Computed values

P63mc ZnO containing 1.2×10²¹ cm⁻³ of P_Zn substitutional defects (2.78% of Zn sites), periodic charge-neutral dopants, lattice of the undoped crystal from r2SCAN, site point group m, no spin-orbit coupling
functional: LAK on r2SCAN geometries
remark: not checked against measurements; another form is close in energy, and other methods may prefer it; one dopant per cell can't show mixed charge states
number of free electrons per dopant atom: 1

GaN (space group P6_3mc) doped with 6.1×10²⁰ cm⁻³ of Hf replacing 1.39% of the Ga atoms, neutral dopants on a regular lattice, r2SCAN cell of the dopant-free crystal, SOC off
functional: LAK on r2SCAN geometries
remark: not checked against measurements
number of free electrons per dopant atom: 1